Simulation summary

Q: What does r²SCAN give for an O atom (bonded to 2 In and 2 Zn; 3.99 Å from the defect) at interstitial H (charge -1; as H on metal; nearest metals In at 1.8 Å, Zn at 1.8 Å, Zn at 2.8 Å, Zn at 2.9 Å and Zn at 3.0 Å) in amorphous In-Zn-O with In:Zn = 1:5 (remark: such values missed their lab check; a learned potential made the glass; usually not the lowest form at this charge)?
A: The ¹⁷O C_Q is -2.28 MHz and the asymmetry parameter η of the electric field gradient tensor is 0.33.

Q: What does GGA-PBEsol give for polar orthorhombic (Pca21) ZrO2 with Sn on 6.25% of the cation sites ((111) film at +2% biaxial strain, one quasi-random Zr30Sn2O64 cell, uniform polarization reversal with the polar and spacer layers swapping roles) (remark: not checked against measurements)?
A: The total energy change on polarization reversal with the dopant configuration frozen is 0.0 meV per formula unit and the half the switched polarization along c is 44.5 μC/cm2.

Q: What does optB88-vdW//rev-vdW-DF2 give for C$_{2}$H$_{5}$ on Ru(0001) with 0.6 p-cymene nm⁻² preadsorbed (1.59 nm² cell, cymene: p-cymene) (remark: the same calculation in rev-vdW-DF2 missed its lab check on clean surfaces; the clean surface's cell may differ in width)?
A: The ΔE$_{ads}$ relative to the clean surface (positive = weaker adsorption) is 0.06 eV.

Q: What does r2SCAN on HSE06 geometries give for the S-C pair (S$_\text{O}$–C$_\text{O}$) in α-quartz silicon(IV) oxide (charge +1, spin 1/2, about C1 symmetry, nucleus: C with 1 S at 1.76 Å and 2 Si at 1.86 Å, part of the defect and with the most spin) (remark: in a test radical the isotropic part was over 25% off the all-electron value)?
A: The A$_{iso}$(¹³C) is 137 MHz and the dipolar ¹³C hyperfine coupling constant T (A∥ = a$_{iso}$ + 2T) is 69.5 MHz.

Q: What does GGA-PBEsol give for the band of the Si-H stretch of SiH bonded to three Si (3 modes per cell) at the reacting site before the step Si-H* + Hf(NEt2)4 → Si-Hf(NEt2)3* + HNEt2 on H-terminated Si(100)-(2×1) (one H per dimer atom) (1.2 nm² per periodic cell)?
A: The ω$_{harm}$ (intensity-weighted mean) is 2096 cm⁻¹.

Q: What does r2SCAN+rVV10 give for diamond(100) slab with Cl surface coverage of 4.0 atoms per square nanometre, built from the bare (2×1) surface with symmetric dimers (1.01 nm² slab cell) (remark: r2SCAN+rVV10's magnetism here may be an artefact; this method missed its lab check on level shifts)?
A: The ΔE$_{vac}$ vs. the unmodified surface (referenced to the potential deep in the slab) is 0.14 eV.

Task: estimate the DD-PBE0 on HSE06 geometries result for S on O's site next to a vacancy of O in monoclinic HfO2 (space group P21/c) (charge -1, spin 1/2, on the O site with 3 Hf at a mean 2.08 Å and the O site with 3 Hf at a mean 2.08 Å, about C1 symmetry, nucleus: Hf with 7 O at 2.05 to 2.24 Å, 3.38 Å from the atom with the most spin) (remark: hardly checked against measurements for such a metal; this charge is never the stable one; the orbital term is left out, and may be large; the isotropic part lacks core polarization).
Answer: isotropic component of the ¹⁷⁷Hf hyperfine tensor 15.0 MHz and dipolar ¹⁷⁷Hf hyperfine coupling constant T (A∥ = a$_{iso}$ + 2T) 0.52 MHz

Q: What does r2SCAN with semicore states give for an O atom (bonded to 2 In and 2 Zn at 1.92 to 2.27 Å) in amorphous In-Ga-Zn oxide (In:Ga:Zn = 1:1:4) (defect-free, quenched sample 5) (remark: such values missed their lab check; a learned potential made the glass; the sign means little, as η is near 1)?
A: The ¹⁷O C_Q is 2.89 MHz.

Task: estimate the r2SCAN with half a core hole result for a random O atom in amorphous In-Ga-O with In:Ga = 2:1 (non-defective) (remark: such values missed their lab check; a learned potential made the glass).
Answer: mean O K-edge absorption onset over 64 sites (cross-section threshold 0.25 Mb, 1 eV broadening, calibrated to the measured ZnO peak) 531.84 eV, lower end of the range of oxygen K-edge onsets across 64 sites (defined at 0.25 Mb, 1 eV spectral broadening, energy axis calibrated with the measured ZnO peak) 530.31 eV, highest site-resolved O K-edge NEXAFS onset (64 sites, threshold of 0.25 Mb, spectra broadened by 1 eV and calibrated to the experimental peak of ZnO) 533.15 eV, O K-edge onset std. dev. (1σ, 64 sites) 0.54 eV, mean O K-edge onset energy of the 10 sites coordinated by 2 In and 1 Ga (at a cross section of 0.25 Mb, 1 eV broadening, aligned to the experimental ZnO peak) 531.70 eV and mean O K-edge onset energy of the 10 sites coordinated by 2 In and 2 Ga (at a cross section of 0.25 Mb, 1 eV broadening, aligned to the experimental ZnO peak) 532.41 eV

Task: estimate the TASK on r2SCAN geometries result for heavily Zr-doped In$_{2}$O$_{3}$ (Ia-3) with 1.56% substitution on the In sublattice (4.8×10²⁰ cm⁻³) (neutral dopant in a periodic supercell, site coordinated by 6 O, undoped r2SCAN lattice parameters, site symmetry 2, without SOC) (remark: not checked against measurements; another form is close in energy, and other methods may prefer it).
Answer: electron Fermi energy referenced to the conduction band edge 0.744 eV

Task: estimate the rev-vdW-DF2 result for Nb in place of one Co atom 0.9 Å below the Co/Si-terminated CoSi(100) surface.
Answer: Nb z-coordinate relative to the top atoms of the clean slab (positive towards vacuum) -0.50 angstrom, distance of Nb from the ideal lattice position 0.52 angstrom, distance from the niobium atom to its nearest silicon neighbor 2.56 angstrom, distance from the niobium atom to its nearest cobalt neighbor 2.68 angstrom, Bader charge of the niobium atom 0.93 e and largest atomic displacement in the host lattice 0.73 angstrom

Task: estimate the r2SCAN molecular dynamics result for a recoiling Si atom in SiC (space group P63mc) (4H polytype, on one of the polytype's inequivalent sites, bonded to 4 C, 192-atom cell at 0 K, kicked along [1 -0.61 -0.39 0.7], 33° from pointing at a bonded neighbour, on a line that passes 0.7 Å from the Si atom 3.0 Å ahead, one trajectory after a recoil of 81 eV).
Answer: excess potential energy over the defect-free crystal at t = 36.33 fs 54.72 eV, excess potential energy over the defect-free crystal at t = 55.3 fs 63.72 eV, excess potential energy over the defect-free crystal at t = 81.65 fs 58.07 eV, excess potential energy over the defect-free crystal at t = 123.23 fs 49.81 eV, excess potential energy over the defect-free crystal at t = 183.44 fs 39.98 eV and excess potential energy over the defect-free crystal at t = 276.44 fs 38.15 eV

Q: What does RPBE//r2SCAN+rVV10 give for the reaction Sc* + 3 CH3OH(g) → Sc vacancy holding 3 H + Sc(OCH3)3(g) at a top Sc atom (originally bonded to 5 O) on bare bixbyite Sc$_{2}$O$_{3}$(111) surface (1.67 nm² slab cell) (remark: r2SCAN+rVV10 missed its lab check on which materials etch)?
A: The overall reaction energy per removed atom is 0.98 eV.

Q: What does rev-vdW-DF2 + harmonic transition-state theory give for subsurface O migration toward the Si-terminated (112) surface of tetragonal-phase MoSi$_{2}$ (9.7 O/nm² adlayer (8 per cell), initial state: weakest-bound atom at its most stable site up to 2.15 Å deep, final state: at its most stable surface site, others adsorbed throughout) (remark: not checked against measurements; the layer reconstructs the surface, and other reconstructions may be lower; a whole plane shifted sideways, so it may depend on the slab's size; metastable, as a structure with a displaced host atom lies over 1 eV lower)?
A: The log10 k (k in s⁻¹) at 200 °C is 9.0, the log10 k (k in s⁻¹) at 300 °C is 9.7 and the log10 k (k in s⁻¹) at 400 °C is 10.2.

Q: What does r²SCAN give for an O atom (bonded to 1 In and 2 Ga; 2.73 Å from the defect) at an O vacancy (charge +2; the missing O was bonded to 2 In, 1 Ga and 1 Zn; nearest metals In at 2.5 Å, Zn at 2.5 Å, In at 2.6 Å, Ga at 3.1 Å and Ga at 3.1 Å) in amorphous oxide with a metal composition of In:Ga:Zn = 3:2:1 (remark: such values missed their lab check; a learned potential made the glass)?
A: The ¹⁷O C_Q is 4.16 MHz and the asymmetry parameter η of the electric field gradient tensor is 0.62.

Q: What does optB86b-vdW give for ZrSSe on SnSe$_{2}$ with the Se plane at the interface (Se-Zr-S upward), sliding from AbC AcB to AbC BaC stacking (stacking notation starts at the bottom, capitals mark anions, common in-plane lattice imposed on the layers) (remark: not checked against measurements)?
A: The a-axis lattice constant is 3.766 angstrom, the change in electrostatic potential difference across the slab (vacuum above minus vacuum below) is -145.6 mV and the 2D switchable OOP polarization (half the absolute change in dipole moment per area) is 0.644 pC/m.

Q: What does r²SCAN give for an O atom (bonded to 4 In; to 3 In without the defect; 3.14 Å from the defect) at interstitial H (charge +1; as a hydroxyl; nearest metals Ga at 2.7 Å, In at 2.7 Å, In at 2.8 Å, In at 2.9 Å and In at 3.0 Å) in amorphous oxide with a metal composition of In:Ga:Zn = 4:1:1 (remark: such values missed their lab check; a learned potential made the glass; includes a lasting rearrangement of the glass)?
A: The ¹⁷O C_Q is 2.42 MHz and the asymmetry parameter η of the electric field gradient tensor is 0.22.

Q: What does PBEsol ΔSCF on r2SCAN+rVV10 geometries give for an S atom (bonded to 2 O, and to Ti of the surface) of intact adsorbed SO2 on bare (100) face of TiN (adsorbed at a surface density of 0.86 × 10¹⁴ per cm²) (remark: not checked against measurements)?
A: The XPS chemical shift of S 2p3/2 vs. S bonded to 2 O in SO$_{2}$(g) (adsorbate-free surface work function added) is -7.16 eV.

Task: estimate the r2SCAN+rVV10 result for N2H4 adsorbed on fluorinated rutile SnO2(110), with 4.7 terminal F and 4.7 bridging F per nm² (coverage 0.78 per nm², intact).
Answer: surface distortion energy 1.22 eV, molecular deformation energy on adsorption 0.21 eV, E$_{int}$ between the deformed adsorbate and surface -2.99 eV, E$_{c}$^nl contribution to E$_{ads}$ -0.25 eV, adsorption ΔZPE 0.13 eV and highest-frequency harmonic mode of the adsorbate 3544 cm⁻¹

Q: What does ωB97M-V//ωB97X-D3(BJ) give for the gas-phase dissociative ionization e⁻ + V(NtBu)I3 → V(NtBu)I2⁺ + I + 2 e⁻ (remark: not checked against measurements; includes a large, rough spin-orbit shift)?
A: The 0 K thermochemical limit for the reaction is 10.23 eV.

Q: What does r2SCAN+rVV10 give for a Nb monomer at a close-packed step on Cu(100) (remark: this method missed its lab check on barriers; the adatom is metastable, as it's lower once it enters or rearranges the surface; functionals disagree on its spin)?
A: The E$_{d}$ on the upper terrace (hop mechanism) is 0.533 eV, the diffusion barrier for hopping along the lower step edge is 0.306 eV, the step-edge crossing barrier for a downward hop, referenced to the adatom at the upper edge is 1.135 eV, the E$_{ES}$ (hopping), descent saddle relative to terrace saddle is 0.715 eV, the E$_{ex}$ for descent of the step (from the upper edge) is 0.379 eV and the ΔE$_{ES}$ for the exchange mechanism, E$_{TS}$(descent) − E$_{TS}$(terrace) is -0.041 eV.

Task: estimate the transition-state theory on ωB97M-V//r2SCAN+rVV10 result for the reaction O-H* + AlMe3 → O-AlMe2* + CH4 (first ligand exchange) on hydroxylated β-Ga$_{2}$O$_{3}$(010) surface (5.8 terminal OH nm⁻², 5.8 bridging OH nm⁻²) (in-plane supercell area 1.37 nm²) (remark: r2SCAN+rVV10 missed its lab check on barriers).
Answer: log₁₀ of the first-order rate constant for reaction from the adsorbed state, in s⁻¹, at 100 °C 5.1, log₁₀ of the first-order rate constant for reaction from the adsorbed state, in s⁻¹, at 200 °C 6.8, log₁₀ of the first-order rate constant for reaction from the adsorbed state, in s⁻¹, at 300 °C 7.9 and log₁₀ of the first-order rate constant for reaction from the adsorbed state, in s⁻¹, at 400 °C 8.7

Q: What does LAK on r2SCAN geometries give for an O atom (bonded to 3 Ga; 2.66 Å from the defect) at interstitial H (charge -1; as H on metal; nearest metals In at 1.8 Å, Ga at 2.2 Å, Ga at 2.5 Å, Ga at 2.7 Å and In at 2.8 Å) in amorphous oxide with a metal composition of In:Ga:Zn = 1:4:1 (remark: such values missed their lab check; a learned potential made the glass; usually not the lowest form at this charge; includes a lasting rearrangement of the glass)?
A: The ¹⁷O C_Q is 4.88 MHz.

Task: estimate the GGA-PBEsol result for Lu/Ta co-substituted anatase TiO$_{2}$ with 1 Lu and 1 Ta on the Ti sublattice per 16 f.u. (lowest-energy configuration found, zero stress, space group Pm, axes of the ideal anatase cell with a ≤ b) (remark: not checked against measurements; includes local shifts around the defects).
Answer: polar displacement parallel to a averaged over titanium sites 0.008 angstrom, polar displacement parallel to b averaged over titanium sites 0.000 angstrom and average c-axis polar displacement of titanium atoms 0.001 angstrom

Task: estimate the PBEsol ΔSCF on HSE06 geometries result for an N atom (bonded to 3 Si at 1.72 to 1.77 Å; 3.8 Å from the defect's centre; 1.7 Å into the amorphous Si4O5N2 from the interface) at a Si dangling bond (backed by three Si, a model of the Pb1 centre) with added O (charge +1; 0.5 Å into the Si from the interface) in a stack of Si(001) with an overlayer of Si$_{4}$O$_{5}$N$_{2}$ (remark: atoms' shifts narrowly missed their lab check; one small model of the interface).
Answer: N 1s binding energy shift relative to the average inside the defect-free amorphous Si$_{4}$O$_{5}$N$_{2}$ -0.09 eV, initial-state (IS) core-level shift ΔE$_{IS}$ of N 1s, with the mean binding energy inside the defect-free amorphous Si$_{4}$O$_{5}$N$_{2}$ taken as zero 0.40 eV and final-state term in ΔE$_{B}$(N 1s), taking the interior mean of the defect-free amorphous Si$_{4}$O$_{5}$N$_{2}$ as zero -0.49 eV

Task: estimate the TASK on r2SCAN geometries result for SiGe (F-43m) at 6.25% Zn occupancy of the Si site (1.5×10²¹ Zn atoms per cm³) (ordered alloy phase, periodic dopants in the neutral charge state, undoped r2SCAN lattice vectors, spin-orbit effects omitted) (remark: not checked against measurements).
Answer: number of free holes per dopant atom 2

Task: estimate the HSE06//r2SCAN+rVV10 result for the removal of one surface atom as NH3(g) on initially bare GaN(10-10), after adsorbing 4.1 HBr per nm² (0.99 nm² cell) (remark: not checked against measurements; an upper bound).
Answer: removal energy at the easiest site found, with any ligands taken from the surface 5.75 eV

Task: estimate the rev-vdW-DF2 result for adsorbed CH$_{2}$CHCH$_{2}$ on the Ni-terminated δ-phase Ni$_{2}$Si(100) slab (lattice parameters b < a < c) with a preadsorbed Si coverage of 13.4 nm⁻² (slab cell with a surface area of 1.05 nm²).
Answer: closest C(ads)–Si(surf) contact 1.92 angstrom, longest C-H bond length in the adsorbate 1.11 angstrom and internal C-C bond length of the adsorbate 1.54 angstrom

Q: What does HSE give for an interfacial N-vacancy–H complex in the coherently strained Al$_{0.25}$Ga$_{0.75}$N/GaN(0001) heterostructure (1.0 Å into the Al0.25Ga0.75N from interface 1, the Ga face, (0001), of GaN against Al0.25Ga0.75N) (remark: one site in one model; the passivant doesn't stay bonded at the defect; its depth differs with its charge)?
A: The total spin magnetic moment (q = +4) is 0.00 μB, the minimum bond length at the H atom (H–N bond), charge state +4 is 1.020 angstrom and the IAO charge of the H atom, charge state +4 is 0.27 e.

Task: estimate the HSE result for the H-La pair (H$_\text{i}$–La$_\text{Zr}$) in monoclinic zirconium oxide (space group #14) (charge +1, spin 1/2, about C1 symmetry, nucleus: Zr with 7 O at 2.01 to 2.37 Å, 2.13 Å from the atom with the most spin) (remark: a lower, rearranged state exists).
Answer: ⁹¹Zr quadrupole coupling constant C$_{Q}$ -45.5 MHz, η$_{Q}$ 0.13, net spin within the atom's Voronoi cell -0.015 electrons, net s-electron spin within the atom's projector augmented-wave sphere -0.002 electrons and atomic d spin population ρ$_{d}$ (PAW sphere) -0.011 electrons

Q: What does r2SCAN+rVV10 give for perovskite SrHfO3 with 1 La for Sr and 1 Na for Sr in 8 formula units (lowest arrangement found, stress-free, space group Pm) (remark: not checked against measurements)?
A: The O contribution to the valence band maximum is 0.94, the Hf contribution to the conduction band minimum is 0.78, the Sr contribution to the conduction band minimum is 0.09, the O contribution to the conduction band minimum is 0.07 and the La contribution to the conduction band minimum is 0.05.

Task: estimate the RPBE ΔSCF on r2SCAN+rVV10 geometries result for a Si atom (bonded to H and 3 C) of intact adsorbed SiHMe3 on clean c-TaN(100) with a distorted structure (adsorbed at a surface density of 0.65 × 10¹⁴ per cm²) (remark: its lab check passed, but had no case like this; the thin slab distorts; the surface is metastable, as it has a lower form; the slab is probably too thin, so it may be 0.4 eV off; at best metastable, as a reacted form is lower; the hole is probably overscreened in this small cell).
Answer: Si 2p3/2 BE (vs. E$_{F}$, one-point calibration to experiment) 101.72 eV